Computed values

* amorphous InGaZnO$_4$ with 6.9 OH/nm², tricarbonyl(trimethylenemethane)ruthenium adsorbed on a full inhibitor layer of (dimethylamino)trimethylsilane (bound by SiMe3(NMe2) + H* → SiC3H9* + C2H7N; 3.4 per nm²), lateral cell area: 1.16 nm²: transition-state theory on optB88-vdW//r²SCAN+rVV10 (remark: not checked against measurements; one patch of a glass that a learned potential made; the slab has a lower form; with estimated vibrations) log10 of the molecular desorption rate constant in s⁻¹ at 150 °C 12.2
* gallium monoarsenide (GaAs) (space group F-43m), ordered alloy with B substituting for 1 of 8 Ga atoms, neutral Ga$_7$BAs$_8$ supercell, space group F-43m, uniaxial tension along [111], all other stress components relaxed: r²SCAN d(B–As) of the most stretched bond at tensile strain ε = 0% 2.214 angstrom, d(B–As) of the most stretched bond at tensile strain ε = 1% 2.234 angstrom, d(B–As) of the most stretched bond at tensile strain ε = 2.5% 2.269 angstrom, d(B–As) of the most stretched bond at tensile strain ε = 5% 2.343 angstrom, d(B–As) of the most stretched bond at tensile strain ε = 7.5% 2.448 angstrom, d(B–As) of the most stretched bond at tensile strain ε = 8.8% 2.617 angstrom
* amorphous In-Ga-Zn oxide (In:Ga:Zn = 1:3:2), In atom (neighbours O at 2.05, 2.12, 2.13, 2.17 and 2.29 Å; nearest metal Ga at 3.06 Å; 5.7 Å from the defect) at an O vacancy (charge +1; the missing O was bonded to 2 Ga and 2 Zn; nearest metals Zn at 1.4 Å, Ga at 1.8 Å, Zn at 2.3 Å, Ga at 2.3 Å and Ga at 3.4 Å): r²SCAN (remark: not checked against measurements; a learned potential made the glass; this method's Ga and In couplings were 30 to 70% too small in two measured radicals; the isotropic part lacks core polarization; this form is never the stable one in HSE06) isotropic part of the ¹¹⁵In hyperfine tensor 41.2 MHz, weakest principal hyperfine coupling to the indium-115 nucleus 40.9 MHz, ¹¹⁵In hyperfine interaction along the principal axis of second-strongest coupling 41.1 MHz, A$_{max}$(¹¹⁵In) (hyperfine principal value of largest magnitude) 41.5 MHz
* HCO(a) → CO(a) + H(a) on the Rh(111) facet: harmonic transition-state theory on optB88-vdW//rev-vdW-DF2 (remark: the same calculation in rev-vdW-DF2 missed its lab check on barriers) base-10 logarithm of the forward reaction rate constant in s⁻¹ at 200 °C 9.8, base-10 logarithm of the forward reaction rate constant in s⁻¹ at 300 °C 10.4, base-10 logarithm of the forward reaction rate constant in s⁻¹ at 400 °C 10.9, base-10 logarithm of the per-site reverse rate constant in s⁻¹ at 300 °C and unit coverages 0.2
* bare (110) face of NiAl, N atom (bonded to 2 C and Si) of intact adsorbed SiH(NMe2)3, adsorbate coverage of 1.08 per nm²: r²SCAN ΔSCF on r²SCAN+rVV10 geometries (remark: not checked against measurements; at best metastable, as a reacted form is lower) initial-state part of the N 1s shift (relative to N bonded to 2 C and Si in gaseous SiH(NMe2)3, after adding the adsorbate-free surface's work function) 2.45 eV
* 4H-carborundum, W interstitial defect: r²SCAN with HSE06 band edges (remark: a lower state may be missing; spin-orbit coupling matters here, and is left out; less sure for a partly filled d or f shell; the host's gap may be too narrow) ε(+1/+2) − E$_v$ 1.37 eV, E$_c$ − ε(+1/+2) 1.77 eV, ε(0/+1) − E$_v$ 2.03 eV, E$_c$ − ε(0/+1) 1.11 eV
* clean W(110), N atom (bonded to 4 W of the surface) of adsorbed atomic N, adsorbate coverage of 0.88 per nm²: RPBE ΔSCF on r²SCAN+rVV10 geometries (remark: its lab check passed, but had no case like this) N 1s binding energy (referenced to the Fermi level, calibrated to one measured line) 396.78 eV
* 5-layer stack of MoS2 in AbA BcB CbC BcB CaC stacking, stacking order: bottom → top, anions: uppercase: optB86b-vdW (remark: not checked against measurements) in-plane lattice constant held at the single-layer value 3.161 angstrom, interlayer binding energy per interface 25.28 meV/Å², electrostatic potential of the top vacuum region relative to the bottom one -118.3 mV, 2D electric polarization along the upward surface normal -1.047 pC/m
* clean Cu(110), tetrakis(dimethylamido)hafnium adsorbed on a full inhibitor layer of butanethiol (bound by BuSH → C4H9S* + ½ H2; 5.6 per nm²), less one molecule per cell,, lateral cell area: 1.08 nm²: optB88-vdW//r²SCAN+rVV10 (remark: not checked against measurements) energy of molecular adsorption, with negative values meaning bound -1.03 eV
* gaseous PtOCl2, name: dichlorooxoplatinum: r²SCAN-D4//ωB97X-D3(BJ) (remark: not checked against measurements; a ground state's spin is unsure) ionization energy (adiabatic) 9.59 eV, vertical first electron affinity 3.23 eV, adiabatic electron affinity 3.45 eV
* RuScP (space group P-62m), r²SCAN geometry: r²SCAN Fermi velocity averaged over the Fermi surface 5.89 ×10⁵ m/s
* Ca-Si codoped zincblende AlN with 4.17% and 4.17% of the cations replaced, respectively, cell and ions relaxed to zero stress, single Al$_{44}$Ca$_2$Si$_2$N$_{48}$ SQS cell: PBEsol (remark: not checked against measurements) unit-cell edge length a 4.401 angstrom
* symmetric [1-10] tilt boundary Σ19 (116) with O solute in its core in body-centred cubic Mo, segregant areal density 1.63 nm^-2: RPBE (remark: the same calculation in r2SCAN missed its lab check) strongest-binding-site segregation energy, relative to the most stable site in bulk Mo (negative if bound) -2.53 eV
* interstitial Cl in amorphous Ga-Zn oxide (Ga:Zn = 2:1), at a site where it rests at charge -1 as a chloride ion, with Cl bonded to Zn at 2.48 Å, Zn at 2.56 Å, Ga at 2.70 Å, Zn at 2.77 Å, Fermi level at the conduction band minimum, against ½Cl2: r²SCAN (remark: a learned potential made the glass; not checked against measurements; one site in one model) energy of formation for charge state -1 -2.01 eV
* cleavage of the Ir(SiH$_3$)–CO bond in gas-phase Ir(SiH$_3$)(CO): PBE0-D3(BJ)//ωB97X-D3(BJ) (remark: not checked against measurements; includes a large, rough spin-orbit shift) BDE at 0 K 2.61 eV
* the gas-phase dissociative ionization e⁻ + P(tBu)Cl2 → P(tBu)Cl⁺ + Cl + 2 e⁻: PBE0-D3(BJ)//ωB97X-D3(BJ) (remark: not checked against measurements) minimum energy thermochemically required for the reaction at 0 K 11.21 eV
* Fe adatom on a free-standing 1H-WSe$_2$ monolayer with two neighbouring V_Se2 column vacancies, top and bottom Se missing in each: HSE06+rVV10 on r²SCAN+rVV10 geometries (remark: the same calculation in r2SCAN+rVV10 missed its lab check) binding energy at the most stable site, relative to the free atom (positive = bound) 3.71 eV, E$_{TS}$ − E$_{free}$ atom for penetration through the sheet -2.09 eV, ΔE at the most stable site, relative to an adatom on the defect-free sheet -3.36 eV, energy difference between the penetration transition state and an adatom on the pristine sheet, positive if the transition state is higher -1.74 eV
* ClF$_3$ on a fluorinated rutile TiO$_2$(110) slab with 5.2 terminal and 5.2 bridging F per square nanometre, adsorbed as the whole molecule, 0.87 per square nanometre: ωB97M-V//r²SCAN+rVV10 (remark: not checked against measurements; depends on the slab's thickness; the surface is metastable, as it has a lower form) adsorbate binding energy E$_b$ (more negative = stronger binding) -0.29 eV
* Si–O bond cleavage in Si(OH)$_3$-OSiH$_3$ (SiO$_2$ cluster model) by two HF molecules in aqueous solution, explicit solvation by 3 extra waters, 1 molar etchant in preassociated form, associative channel: ωB97M-V/C-PCM//B3LYP-D4 (remark: this method missed its lab check) ΔG‡ at 25 °C (maximum rise in G from the reactants or any prior minimum) 66.3 kJ/mol, common logarithm of the transition-state theory (TST) rate per bond per second with 1 molar pre-associated etchant at 25 °C 1.2
* Hf$_{0.5}$Zr$_{0.5}$O$_2$:Ga (Pca2₁, 6.25% cation-site substitution, 1.56% of O sites vacant for charge balance), (111) thin film, in-plane biaxial strain +2%, one Hf$_{15}$Zr$_{15}$Ga$_2$O$_{63}$ quasirandom supercell, homogeneous ferroelectric switching along the Pbcm path in which O²⁻ penetrates the cation planes: LDA (remark: the same calculation in r2SCAN+rVV10 missed its lab check; real films switch at far lower fields) ideal coercive field from the steepest point of the switching energy profile, forward 16.9 MV/cm, backward intrinsic coercive field (maximum-slope estimate from the switching path) 17.3 MV/cm
* β-Si$_3$N$_4$(0001) surface terminated with 6.0 NH$_2$ and 6.0 NH per nm², band of the symmetric C-H stretch of CH3 bonded to O (3 modes per cell) at the reacting site after the step N-H* + Hf(OMe)4 → N-Hf(OMe)3* + MeOH, lateral cell size 1.5 nm²: r²SCAN+rVV10 (remark: such values missed their lab check in r2SCAN+rVV10; the product may have lower forms) intensity-weighted band centre (harmonic) 2926 cm^-1, anharmonic vibrational frequency in the Morse approximation 2791 cm^-1, harmonic frequency ω of the deuterated analog (D for H) 2097 cm^-1
* amorphous 4:1:1 indium-gallium-zinc oxide, In atom (neighbours O at 2.02, 2.06, 2.08 and 2.09 Å; nearest metal Ga at 3.24 Å), quenched, defect-free, sample ID 4: LAK ΔSCF on r²SCAN geometries (remark: not checked against measurements; a learned potential made the glass) ΔBE(In 3d) relative to the In mean in the defect-free film 0.39 eV
* amorphous 2:2:1 indium-gallium-zinc oxide, Zn atom (neighbours O at 1.92, 1.94, 1.97 and 1.99 Å; nearest metal Ga at 3.16 Å; 2.46 Å from the defect) at interstitial H (charge +1; as a hydroxyl; nearest metals Zn at 2.5 Å, Zn at 2.7 Å, Ga at 2.8 Å, In at 2.8 Å and In at 2.9 Å): r²SCAN (remark: not checked against measurements; a learned potential made the glass; without the cell's charged background, about 0.2 eV higher per unit of positive charge; with the core hole its sign may differ) initial-state chemical shift of the Zn 1s binding energy from its mean in the defect-free film -0.16 eV, initial-state Zn 1s core-level shift (CLS) from the same atom's binding energy in the pristine structure 0.41 eV
* rough (110) surface of CsCl-type RhAl with 0.5 ML of self-adatoms on random lattice sites, averaged over 2 configurations, surface cell area 100 Å²: r²SCAN + Boltzmann transport (remark: this method missed its lab check on pure metals; a wider cell would probably scatter more) drift-momentum loss fraction 1 − p on electron scattering (specular = 0) 0.554, surface-scattering contribution to the resistivity–thickness product per surface, thick-film limit, averaged over current directions 15.66 μΩ cm nm, surface-scattering contribution to the resistivity–thickness product per surface, thick-film limit, current along [001] 21.79 μΩ cm nm, surface-scattering contribution to the resistivity–thickness product per surface, thick-film limit, current along [1-10] 9.49 μΩ cm nm
* am-Ga$_2$O$_3$, O atom (bonded to 4 Ga; to 3 Ga without the defect; 3.80 Å from the defect) at an O vacancy holding two H (charge 0; as two H on metals; the missing O was bonded to 3 Ga; nearest metals Ga at 1.7 Å, Ga at 1.9 Å, Ga at 2.1 Å, Ga at 2.9 Å and Ga at 3.2 Å): LAK on r²SCAN geometries (remark: such values missed their lab check; a learned potential made the glass) ¹⁷O quadrupole coupling C_Q (eQV_zz/h) -3.15 MHz
* gas-phase reaction [Al(SiH3)3]2 → 2 Al(SiH3)3: a collision-limit estimate on ωB97M-V//PBE0-D3(BJ) (remark: not checked against measurements) log₁₀ of the upper-bound high-pressure-limit rate coefficient in s⁻¹ at 200 °C 9.0, log₁₀ of the upper-bound high-pressure-limit rate coefficient in s⁻¹ at 300 °C 11.1, log₁₀ of the upper-bound high-pressure-limit rate coefficient in s⁻¹ at 400 °C 12.6
* gas-phase dissociation EtPO3H2⁺ → CH3CH2PO2OH⁺ (rearranged) + H, parent molecule: ethylphosphonic acid: ωB97M-V//ωB97X-D3(BJ) (remark: not checked against measurements) dissociation energy at 0 K 2.17 eV
* Bi substituting for Se in free-standing monolayer 1T-PtSe$_2$: rev-vdW-DF2 (remark: a lower bound, as the guest's own compounds aren't counted; not checked against measurements) neutral-state formation energy at Pt-rich chemical potentials, with solid bismuth as the Bi source 0.63 eV, neutral-state formation energy at Se-rich chemical potentials, with solid bismuth as the Bi source 1.06 eV
* amorphous SiO2 with 4.1 OH per nm², MoO2Cl2 adsorbed on a full inhibitor layer of trimethoxy(propyl)silane (bound by Si(nPr)(OMe)3 + H* → SiC5H13O2* + CH4O; 2.8 per nm²), 1.45 nm² cell, gas at 10 Pa: transition-state theory on rev-vdW-DF2//r²SCAN+rVV10 (remark: not checked against measurements; one patch of a glass that a learned potential made; the slab has a lower form; with estimated vibrations) log10(equilibrium coverage) of the molecularly adsorbed species at 400 °C, as a fraction of sites and with reactions neglected -10.8
* perovskite SrTiO3 with 2 Hf for Ti in 8 formula units, one quasi-random cell, stress-free, space group Cc, pseudocubic axes a ≤ b ≤ c: PBEsol (remark: not checked against measurements; functionals give different space groups; the cell is polar, so this may be a frozen ferroelectric's response; omits the quantum motion that keeps real SrTiO3 non-polar; includes local shifts around the defects) ionic dipole moment per unit volume from formal charges 15.6 μC/cm²
* pseudomorphic Au/TaC(100) with a clean substrate surface, 2 ML: r²SCAN+rVV10 WF 4.74 eV, shortest interfacial bond length to substrate C 2.17 angstrom, Bader charge per atom in the first layer -0.08 e, top-layer spin magnetic moment per atom (Hirshfeld, absolute value) 0.00 μB, top-layer d-band center, ε$_d$ − E$_F$ -3.56 eV
* SiH$_2$I$_2$ adsorbed on the Si-terminated CoSi$_2$(111) surface: r²SCAN+rVV10//rev-vdW-DF2 (remark: the same calculation in rev-vdW-DF2 missed its lab check on binding energies) harmonic Gibbs free energy of adsorption at 10 Pa and 200 °C 0.76 eV, harmonic Gibbs free energy of adsorption at 10 Pa and 300 °C 1.01 eV, harmonic Gibbs free energy of adsorption at 10 Pa and 400 °C 1.26 eV